Calculated properties

Formula  System  Method  Remark  Mass-weighted structural difference ΔQ = (Σ m_i ΔR_i²)^½ between charge states 0 and -1 [amu^½ Å]  Peak atomic displacement for the 0/-1 charge-state pair [Å]
Si (silicon)  gallium-vacancy complex, net spin 1 μB at charge 0 and 2 μB at charge -1  DD-r2SCAN  the spin is unsure  2.83  0.21